r2SCAN predicts that NbO₈Ti₂V (space group P1) has a magnetic moment of 0.17 μB/atom.
PW91 predicts that the (010) surface of Ta2S5 (space group Pmmn) (21.9 Å film) has a work function of 5.30 eV.
PET-MAD-S 1.6 (machine-learned potential) predicts that the (1 1 1) δ′-Al₃Li surface (slab thickness = 16.3 Å) has a surface energy of 0.84 J/m2.
PBE+D3(BJ) gives V(Se)[0] in Mo₃S₆Se₂Ta (space group Imm2) (24 atoms per supercell) a mean outward shift of the defect site's first shell of neighbours of -0.037 Å and a largest shift of a host atom of 0.045 Å.
RPBE gives the (1 0 0) ordered Sn₀.₂₅Si₀.₇₅ surface (space group Pmma) (5.9 Å thick hydrogen-passivated film) a computed smallest direct gap of 1.326 eV.
EAM (force field) predicts that the (1 0 0) ordered W₀.₆Mo₀.₄ surface (space group C2/m) (slab thickness = 19.5 Å) has a surface energy of 3.01 J/m2.
LDA predicts that AsBrW (space group P6₃mc) has a computed band gap of 0.60 eV.
r2SCAN+D3(BJ) predicts that a two-dimensional structure of CdO₆Sn₅ (space group Pmm2) (1L) (remark: doubtful) has an ionization potential of 5.01 eV.
SevenNet-0 (machine-learned potential) predicts that the (0 1 0) AgAsBrGa surface (space group Cc) (slab thickness = 4.2 Å) has a surface energy of 0.09 J/m2.
PBEsol predicts that a neutral Ca-on-Fe antisite in CaFeP2O7 (space group P-1) (44-atom cell) has a net spin moment of the cell of 12 μB and a largest spin moment on one atom of 3.351 μB.
PBE+D4 gives nevskite (BiSe) a computed gap between filled and empty levels of 0.000 eV.
LDA predicts that Seᵢ[0] in Al₂Se₃ (space group R3) (30 atoms per supercell) has a computed widest gap near the Fermi level of 0.275 eV and a computed gap between filled and empty levels of 0.275 eV. Experimentally, undoped Al2Se3 (defect wurtzite, P63mc) has a band gap of 3.1 eV (300 K).
r2SCAN gives the (0 1 0) Ge₂MoTi surface (space group P6̄m2) (slab thickness = 4.5 Å) a density of states within about 0.2 eV of the Fermi level of 0.932 states/eV per atom.
PBE predicts that ordered Ge₀.₆₂₅Si₀.₃₇₅ (space group P3m1) has a lattice constant a of 3.986 Å and a lattice constant c of 13.09 Å.
revPBE gives the (1 0 0) AuCuHf₄ surface (space group C2/m) (slab thickness = 11.4 Å) a work function of 3.28 eV.
PBE predicts that the (101̄1) A7 Sb surface (slab thickness = 14.4 Å) has a density of states within about 0.2 eV of the Fermi level of 0.174 states/eV per atom.